Calculated properties

With DFT-r2SCAN, we obtain for KBiO2 [C2/c] a per-axis rms displacement of K atoms from equilibrium at 298 K of 0.126 angstrom, a per-axis rms displacement of Bi atoms from equilibrium at 298 K of 0.109 angstrom and a per-axis rms displacement of O atoms from equilibrium at 298 K of 0.123 angstrom.

Calculations on quadruple perovskite PrCu3Mn4O12 [Im-3] with DFT-r2SCAN yield a Curie temperature excluding 4f moments of 299 K, a mean-field ordering temperature excluding 4f moments of 340 K, a Curie–Weiss temperature excluding 4f moments of 340 K, a magnon bandwidth W of 87 meV, a spin-wave stiffness of 333 meV Å² and an exchange stiffness of 6.8 pJ/m.

With GW (G₀W₀@r2SCAN), we obtain for TlAgSe [#62] a theoretical lowest direct bandgap of 1.31 eV, a Z_VBM of 0.75, a CBM quasiparticle weight Z of 0.79, a theoretical E_g^SOC of 1.11 eV and a theoretical E_g^dir (with SOC) of 1.19 eV.

With r2SCAN with HSE06 band edges, we obtain for a Bi atom occupying a Hf lattice site (Bi_{Hf}) in monoclinic HfO₂ [#14] (in the growth that favours it most) (remark: further charges may be stable) a defect formation energy E^f for a mid-gap Fermi level of 0.67 eV.

Calculations on Rb₃IrF₆ [#12] with DFT-r2SCAN yield an electric field gradient V_zz at Ir of 1.51 ×10²¹ V/m², an asymmetry parameter η of the Ir EFG tensor of 0.42, an abs(C_Q) for Ir of 29.8 MHz and a highest pure quadrupole resonance frequency of iridium of 15.3 MHz.

With r2SCAN+rVV10, we obtain for AuSnSe2 [R-3m] an electric field gradient V_zz at Au of -39.8 ×10²¹ V/m², an asymmetry parameter η of the Au EFG tensor of 0.00, an abs(C_Q) for Au of 526 MHz and a highest pure quadrupole resonance frequency of gold of 263 MHz.

Calculations on Sr₇Y₆F₃₁ [#146] with DFT-r2SCAN yield an Y–F nearest-neighbor distance of 2.23 angstrom and a Sr–F nearest-neighbor distance of 2.47 angstrom.

Calculations on CeZnSi [#187] with DFT-r2SCAN yield a N(E_F) of 0.83 per eV per atom.

Calculations on the Mössbauer hyperfine parameters of 193Ir in Bi₂ScIrO₈ [#65] with DFT-r2SCAN yield an Ir Mössbauer ΔE_Q of 2.55 mm/s, an electric field gradient V_zz at Ir of 15.8 ×10²¹ V/m² and an asymmetry parameter η of the Ir EFG tensor of 0.54.

With DFT-r2SCAN, we obtain for the 197Au Mössbauer spectrum of AcAuAsH [P3m1] an Au Mössbauer ΔE_Q of -0.91 mm/s, an electric field gradient V_zz at Au of -8.61 ×10²¹ V/m² and an asymmetry parameter η of the Au EFG tensor of 0.00.

Calculations on Y₄AgSe₃ [#65] with DFT-r2SCAN yield a hyperbolic bandwidth of 0.00 eV.

Calculations on Cr₂CoNi₆ [#69] with r2SCAN with spin–orbit coupling yield a magnetic anisotropy energy density of 0.76 MJ/m³, a magnetocrystalline anisotropy (MCA) of 0.16 meV per magnetic atom, a magnetic anisotropy field H_K of 3.8 T, a magnetic hardness parameter √(K/(μ₀M_s²)) of 1.94 and a theoretical maximum energy product of 51 kJ/m³.

Calculations on a Mg atom occupying a Cu lattice site (Mg_{Cu}) in CuNb₁₃O₃₃ [#12] (in the growth that favours it most) with r2SCAN with HSE06 band edges (remark: further charges may be stable; By its imaginary polar vibration the perfect crystal would distort at 0 K, and these numbers are for the undistorted form) yield a defect formation energy at the valence band maximum (q = +1) of 0.26 eV and a defect formation energy at the valence band maximum (q = 0) of 2.23 eV.

Calculations on Cs2AgFeBr6 [Fm-3m] with r2SCAN with spin–orbit coupling yield a Fe orbital moment for magnetization along the c axis of 0.063 Bohr magnetons, a Br orbital moment for magnetization along the c axis of 0.008 Bohr magnetons, an orbital moment of Fe for a-axis magnetisation of 0.060 Bohr magnetons and an orbital moment of Br for a-axis magnetisation of 0.008 Bohr magnetons.

Calculations on Sc₄MgC₂Se [#187] with DFT-r2SCAN yield an electric field gradient V_zz at Mg of -1.30 ×10²¹ V/m², an abs(C_Q) for Mg of 6.27 MHz, a highest pure quadrupole resonance frequency of magnesium of 1.88 MHz and an electric field gradient V_zz at C of 0.46 ×10²¹ V/m².

With DFT-r2SCAN, we obtain for IrPt₃Sn₄ [#10] an electric field gradient V_zz at Ir of -20.2 ×10²¹ V/m², an asymmetry parameter η of the Ir EFG tensor of 0.21, an abs(C_Q) for Ir of 399 MHz and a highest pure quadrupole resonance frequency of iridium of 201 MHz.

Calculations on NaLi₄Zn₃F₁₂ [#204] with DFT-HSE06 yield a theoretical energy gap of 0.1 eV.

With DFT-r2SCAN, we obtain for Fe₆NiPt₁₂ [#148] an electric field gradient V_zz at Ni of -1.20 ×10²¹ V/m², an abs(C_Q) for Ni of 4.71 MHz and a highest pure quadrupole resonance frequency of nickel of 2.35 MHz.

Calculations on the 193Ir Mössbauer spectrum of Ta4IrC2 [Cmcm] with DFT-r2SCAN yield an Ir Mössbauer ΔE_Q of 4.93 mm/s, an electric field gradient V_zz at Ir of 31.1 ×10²¹ V/m² and an asymmetry parameter η of the Ir EFG tensor of 0.41.

With r2SCAN with HSE06 band edges, we obtain for a Nb atom occupying a Ti lattice site (Nb_{Ti}) in TiSn₂O₄ [#135] a ZPL for capture of a valence-band hole (initial charge state 0) of 1.50 eV, a classical hole capture barrier (q = 0) of 0.19 eV and a vertical emission energy for radiative hole capture by the 0 state of 0.75 eV.

Calculations on PdSn4 on CdSe(000-1) with r2SCAN with HSE06 band edges (remark: this method failed its lab check) yield an electron barrier height of 0.13 eV and a hole barrier height of 1.29 eV.

With DFT-HSE06, we obtain for Tl₂NiI₂Cl₂ [#69] a theoretical energy gap of 1.7 eV.

Calculations on MnFeGa [Pnma] with r2SCAN with spin–orbit coupling yield a magnetic anisotropy energy density of 0.14 MJ/m³ and a magnetocrystalline anisotropy (MCA) of 0.018 meV per magnetic atom.

With r2SCAN with spin–orbit coupling, we obtain for K₂Mn(SeO₃)₂ [#166] a μ_orb of Mn (spins ∥ [1 2 3̄]) of 0.002 Bohr magnetons and an orbital moment of Mn for a-axis magnetisation of 0.002 Bohr magnetons.

Calculations on Hf₂NbPd [#123] with DFT-r2SCAN yield an A_U of 4.3.

Calculations on Sr4ZnSn [P-1] with DFT-r2SCAN yield an electric field gradient V_zz at Zn of 2.15 ×10²¹ V/m², an asymmetry parameter η of the Zn EFG tensor of 0.92, an abs(C_Q) for Zn of 6.35 MHz, a highest pure quadrupole resonance frequency of zinc of 1.70 MHz, an electric field gradient V_zz at Sn of 9.66 ×10²¹ V/m² and an asymmetry parameter η of the Sn EFG tensor of 0.59.

Calculations on the Mössbauer hyperfine parameters of 197Au in SrCa₃Au [#11] with DFT-r2SCAN yield an Au Mössbauer ΔE_Q of -1.65 mm/s, an electric field gradient V_zz at Au of -15.5 ×10²¹ V/m² and an asymmetry parameter η of the Au EFG tensor of 0.12.

With DFT-r2SCAN, we obtain for the 197Au Mössbauer spectrum of Pd2CuAu [P4/mmm] an Au Mössbauer ΔE_Q of -0.74 mm/s, an electric field gradient V_zz at Au of -6.97 ×10²¹ V/m² and an asymmetry parameter η of the Au EFG tensor of 0.00.

With DFT-HSE06, we obtain for holes in PrCuO₂ [#166] a peak thermoelectric power factor per relaxation time at 300 K of 30 ×10¹⁰ W/(m K² s), a peak thermoelectric power factor per relaxation time at 600 K of 54 ×10¹⁰ W/(m K² s) and a peak thermoelectric power factor per relaxation time at 900 K of 68 ×10¹⁰ W/(m K² s).

Calculations on Mg₂IrSi [#194] with DFT-r2SCAN yield an electric field gradient V_zz at Ir of -4.20 ×10²¹ V/m² and an asymmetry parameter η of the Ir EFG tensor of 0.00.

Calculations on RuIr₂ [#139] with DFT-r2SCAN yield an abs(C_Q) for Ir of 38.6 MHz and a highest pure quadrupole resonance frequency of iridium of 19.3 MHz.

Calculations on Tl₃Ce₃VSe₈ [#166] with r2SCAN+rVV10 yield a ⟨V_Bader⟩(Tl) of 31.8 Å³, a ⟨V_Bader⟩(Ce) of 20.6 Å³, a ⟨V_Bader⟩(V) of 11.6 Å³ and a ⟨V_Bader⟩(Se) of 34.6 Å³.